Calculated properties

At the PBEsol level, trigonal ZrGe2O6 [P-31m, trigonal] (+4.5% shear strain between [11-20] and [0001]) shows a lowest optical phonon at the zone centre (negative if imaginary) of 171.7 cm⁻¹, a mean electronic relative permittivity of 4.717 and a long-wavelength refractive index (mean over directions) of 2.172. According to rSCAN, cubic Cu7Si [Fm-3m, cubic] has a density of states within about 0.2 eV of the Fermi level of 0.248 states/eV per atom. At the WC level, SrTiBr6 [R-3m] shows a formation energy of -1.64 eV per atom. According to HSE06, Sc2AgGa3 [P3m1] has a computed band gap of 0.00 eV. According to SevenNet-0 (machine-learned potential), tetragonal SrLu2S2H4 [I4/mmm, tetragonal] has a shear modulus (Hill average) of 40.88 GPa, a Young's modulus (Hill average) of 105.8 GPa, an elastic constant C11 of 159.5 GPa, an elastic constant C12 of 45.24 GPa, an elastic constant C13 of 64.09 GPa and an elastic constant C33 of 108.4 GPa. According to PBEsol, monoclinic Si6CSn2Ge3 [C2, monoclinic] (+0.8% biaxial strain in the (001) plane) (remark: without LO-TO splitting) has a highest zone-center phonon of 646 cm⁻¹. At the PET-OMat-S (machine-learned potential) level, tetragonal Ni2CuAl [I4/mmm, tetragonal] (-1% biaxial strain in the (001) plane) (remark: without LO-TO splitting) shows a highest zone-center phonon of 326 cm⁻¹. At the PBEsol level, Ru2IrNi2Al5 [P4mm] (+1.5% uniaxial strain along [100]) shows a density of states within about 0.2 eV of the Fermi level of 0.429 states/eV per atom, an energy relative to the unstrained cell of 1.837 meV/atom and a uniaxial stress, positive in tension of 3.052 GPa. According to PET-OMAD-S (machine-learned potential), monoclinic YBS3 [C2/m, monoclinic] (+1.5% biaxial strain in the (001) plane) has a volume of 17.8 Å³ per atom. According to HSE06, cubic IrRh3 [Pm-3m, cubic] (remark: doubtful: it includes the strain energy of another functional's geometry) has a formation energy of 0.00 eV per atom. According to r²SCAN, orthorhombic Sr2IrZn [Amm2, orthorhombic] has a phonon-limited resistivity at 300 K of 22.8 μΩ cm. At the PBEsol level, orthorhombic V2Mn3Al [Cmmm, orthorhombic] (+1.6% uniaxial strain along [100], other dimensions held) (remark: doubtful; without LO-TO splitting) shows a highest zone-center phonon of 412 cm⁻¹. At the PBEsol level, monoclinic SnHg2TeSSe [P2_1, monoclinic] (at 1 GPa) (remark: doubtful: the gap is so narrow that the bands may be crossed or inverted) shows a computed smallest direct gap of 0.708 eV. At the r²SCAN level, monoclinic AuAsO2 [P2_1/m, monoclinic] (+1.6% biaxial strain in the (001) plane) shows a volume of 15.7 Å³ per atom. According to r²SCAN, Sc2TeS [R3m] (+1% biaxial strain in the (11-20) plane) (remark: doubtful: the average over energy may be far from the value at the Fermi level itself, and can even change the other way) has a density of states within about 0.2 eV of the Fermi level of 0.224 states/eV per atom. According to r²SCAN, orthorhombic CaHOF [Pmn2_1, orthorhombic] has a formation energy of -2.84 eV per atom.